First-principles data

* clean Mo(110), reaction [O]* + Ru(tmm)(CO)3 → [O]Ru(tmm)(CO)2* + CO (Ru(tmm)(CO)3 = tricarbonyl(trimethylenemethane)ruthenium) at a full inhibitor layer of acetic acid (bound by AcOH → C2H3O* + O* + ½ H2; 3.9 per nm²), 1.54 nm² surface unit cell, gas-phase pressure of 10 Pa: transition-state theory on rev-vdW-DF2//r2SCAN+rVV10 (remark: not checked against measurements; from a constrained structure, not a true saddle; the top may be a constrained point on the way into the layer; with estimated vibrations) log10 of the rate constant of the reaction from the adsorbed state in s⁻¹ (250 °C) -1.7
* gas-phase reaction SeH(SH) → Se + H2S: CCSD(T)//PBE0-D3(BJ) (remark: not checked against measurements) reaction enthalpy at 298 K 161.5 kJ/mol